We ran ωB97M-V/SMD//B3LYP-D4 on the second intermediate in the aqueous cleavage of the Ge-Ge bond of Ge(OH)3-GeH3 (a cluster model of germanium) by HF2⁻ with NH4⁺ (3 further explicit waters, etchant at 1 mol/L, its parts already together, associative path; at this point: with the bond broken and a new group on the center) and found that its intrinsic atomic orbital charge on the central Ge is 1.84 e, its intrinsic atomic orbital charge on the leaving Ge is -0.37 e and its Ge-F Wiberg bond order (new bond) is 0.63. We ran ωB97M-V/SMD//B3LYP-D4 on the second intermediate in the aqueous cleavage of the Ge-Ge bond of Ge(OGeH3)2(GeH3)-GeH3 (a cluster model of germanium under its native oxide) by OH⁻ (3 further explicit waters, etchant at 1 mol/L, associative path; at this point: with the bond broken and a new group on the center) and found that its intrinsic atomic orbital charge on the central Ge is 1.32 e and its intrinsic atomic orbital charge on the leaving Ge is -0.39 e. When the third intermediate in the aqueous oxidation of the Ge-Si bond of Ge(SiH3)F2-SiH3 (a cluster model of SiGe) by HO2⁻ (3 further explicit waters, etchant at 1 mol/L, multistep oxidation; at this point: with the bond broken and nothing in its place) is calculated with ωB97M-V/SMD//B3LYP-D4, the intrinsic atomic orbital charge on the central Ge is 0.52 e and the intrinsic atomic orbital charge on the leaving Si is 1.02 e. When the third transition state in the aqueous cleavage of the Ge-Si bond of Ge(OH)2-Si on an edge of a ten-atom cage cut from silicon and capped with H, as on a (100) face, with Si elsewhere (a cluster model of SiGe) by F⁻ (3 further explicit waters, etchant at 1 mol/L, associative path; at this point: H transfer) is calculated with ωB97M-V/SMD//B3LYP-D4, the intrinsic atomic orbital charge on the central Ge is 1.36 e and the intrinsic atomic orbital charge on the leaving Si is -0.16 e. When the second intermediate in the aqueous cleavage of the Ge-Ge bond of Ge(OGeH3)3-GeH3 (a cluster model of germanium under its native oxide) by F⁻ (3 further explicit waters, etchant at 1 mol/L, associative path; at this point: with the bond broken and a new group on the center) is calculated with ωB97M-V/SMD//B3LYP-D4, the intrinsic atomic orbital charge on the central Ge is 1.79 e, the intrinsic atomic orbital charge on the leaving Ge is -0.39 e and the Ge-F Wiberg bond order (new bond) is 0.60.